DFT results

With DFT-LDA, we obtain for tetragonal Al₄Cu₃Ni (space group P4/mmm, #123) (+1.5% biaxial strain in the (110) plane) a near-Fermi-level density of states (DOS, window half-width ≈ 0.2 eV) of 0.253 states/eV per atom.
Calculations on rutile IrO₂ (+1% biaxial strain in the (110) plane) with r2SCAN meta-GGA yield a near-Fermi-level density of states (DOS, window half-width ≈ 0.2 eV) of 0.502 states/eV per atom, an energy relative to the unstrained structure of 4.615 meV/atom and a mean in-plane stress σ_∥ (positive = tensile) of 6.998 GPa.
With DFT (PBE), we obtain for monoclinic AgCu₂Ni (space group P2, #3) a near-Fermi-level density of states (DOS, window half-width ≈ 0.2 eV) of 0.511 states/eV per atom.
Calculations on hcp Hf (space group P6₃/mmc, #194) with DFT (PBEsol) yield a near-Fermi-level density of states (DOS, window half-width ≈ 0.2 eV) of 0.818 states/eV per atom and an average Fermi velocity of 3.524 10⁵ m/s.
Calculations on β′-AgMg with PW91 yield a near-Fermi-level density of states (DOS, window half-width ≈ 0.2 eV) of 0.287 states/eV per atom and an average Fermi velocity of 12.66 10⁵ m/s.
With DFT (PBEsol), we obtain for orthorhombic HfSi₄TaZr₂ (space group Pmm2, #25) a near-Fermi-level density of states (DOS, window half-width ≈ 0.2 eV) of 0.478 states/eV per atom.
Calculations on orthorhombic MoNbSi₆W (space group Imm2, #44) (at 4 GPa) with r2SCAN meta-GGA yield a near-Fermi-level density of states (DOS, window half-width ≈ 0.2 eV) of 0.231 states/eV per atom.
Calculations on monoclinic CGeSi₂ (space group Cm, #8) (+3.6% shear strain between [010] and [001]) with GFN1-xTB (tight binding) yield a near-Fermi-level density of states (DOS, window half-width ≈ 0.2 eV) of 0.053 states/eV per atom, an energy relative to the unstrained structure of 4.575 meV/atom and a shear stress τ of 2.501 GPa.
With TPSS, we obtain for C40 Si₂V (space group P6₂22, #180) a near-Fermi-level density of states (DOS, window half-width ≈ 0.2 eV) of 0.568 states/eV per atom and an energy per atom referenced to the P6422 structure of 0.00 meV/atom.
With DFT (PBEsol), we obtain for ZnTiO3 (space group Pm-3m) (at 8 GPa) (remark: doubtful) a near-Fermi-level density of states (DOS, window half-width ≈ 0.2 eV) of 0.081 states/eV per atom.
Calculations on orthorhombic AuCuNiSn (space group Pmn2₁, #31) with DFT (PBEsol) yield a near-Fermi-level density of states (DOS, window half-width ≈ 0.2 eV) of 0.458 states/eV per atom.
With r2SCAN meta-GGA, we obtain for cubic HgIr₄Zr (space group F4̄3m, #216) (on the lattice of ZrIr4In) a near-Fermi-level density of states (DOS, window half-width ≈ 0.2 eV) of 0.841 states/eV per atom.
Calculations on orthorhombic ordered Zr₀.₅Hf₀.₅N (space group Pmmn, #59) (-0.75% uniaxial strain along [010]) with DFT (PBE) yield a near-Fermi-level density of states (DOS, window half-width ≈ 0.2 eV) of 0.267 states/eV per atom, an energy relative to the unstrained structure of 1.062 meV/atom and a uniaxial stress (tension positive) of -3.713 GPa.
Calculations on LaMnGa2 (space group P4/mmm) (-2.4% biaxial strain in the (001) plane) with DFT (PBEsol) yield a near-Fermi-level density of states (DOS, window half-width ≈ 0.2 eV) of 0.889 states/eV per atom, a spin polarization near E_F of -42.62 %, a largest atomic spin magnetic moment of 3.052 μ_B, an energy relative to the unstrained structure of 5.543 meV/atom and a mean in-plane stress σ_∥ (positive = tensile) of -1.299 GPa.
With DFT (PBE), we obtain for tetragonal FeNiO₆Sr₂ (space group P4/mmm, #123) (+2.25% shear strain between [001] and [100]) a near-Fermi-level density of states (DOS, window half-width ≈ 0.2 eV) of 0.611 states/eV per atom, a largest atomic spin magnetic moment of 2.674 μ_B, an energy relative to the unstrained structure of 1.606 meV/atom and a shear stress τ of 2.031 GPa.
Calculations on tetragonal Al₅AuW₂ (space group P4/mmm, #123) (+1.5% biaxial strain in the (001) plane, other dimensions held) with DFT (PBE) (remark: doubtful) yield a near-Fermi-level density of states (DOS, window half-width ≈ 0.2 eV) of 0.204 states/eV per atom.
Calculations on tetragonal BCd₃N₃ (space group P4/mmm, #123) with DFT (PBE) yield a near-Fermi-level density of states (DOS, window half-width ≈ 0.2 eV) of 0.081 states/eV per atom.
Calculations on trigonal MnNiPt (space group P3m1, #156) with DFT (PBEsol) (remark: not the ground state; doubtful) yield a near-Fermi-level density of states (DOS, window half-width ≈ 0.2 eV) of 1.186 states/eV per atom.
With optB88-vdW, we obtain for rhombohedral ordered Sn₀.₁Ge₀.₇Si₀.₂ (space group R3m, #160) (-1% biaxial strain in the (0001) plane) a near-Fermi-level density of states (DOS, window half-width ≈ 0.2 eV) of 0.054 states/eV per atom.
With AM05, we obtain for CuSiSb2 (space group P4/mmm) (at 2 GPa) a near-Fermi-level density of states (DOS, window half-width ≈ 0.2 eV) of 0.490 states/eV per atom.
With DFT (PBEsol), we obtain for zinc-blende CW a near-Fermi-level density of states (DOS, window half-width ≈ 0.2 eV) of 0.478 states/eV per atom and an average Fermi velocity of 4.746 10⁵ m/s.
Calculations on tetragonal BiO₄V (space group P4̄m2, #115) (on the lattice of BiTaO4) with DFT (PBE) yield a near-Fermi-level density of states (DOS, window half-width ≈ 0.2 eV) of 0.496 states/eV per atom, a spin polarization near E_F of 47.38 % and a largest atomic spin magnetic moment of 0.468 μ_B.
Calculations on cubic MnSi (space group Pm3̄m, #221) with r2SCAN meta-GGA yield a near-Fermi-level density of states (DOS, window half-width ≈ 0.2 eV) of 0.898 states/eV per atom and an average Fermi velocity of 4.192 10⁵ m/s.
Calculations on orthorhombic AgCdCu (space group Imma, #74) with DFT (PBEsol) yield a near-Fermi-level density of states (DOS, window half-width ≈ 0.2 eV) of 0.344 states/eV per atom.